DFT results

rev-vdW-DF2 run on CH adsorbed on Ir(111) already carrying 23.3 B adatoms per square nanometre, slab area 1.03 × 10⁻¹⁴ cm² per cell (remark: the surface itself rearranges; the layer rearranges into a lower form than its reference; the search may have missed a lower arrangement of the layer) finished: closest C(ads)–B(surf) contact = 1.55 Å, C–H bond distance in the adsorbate = 1.09 Å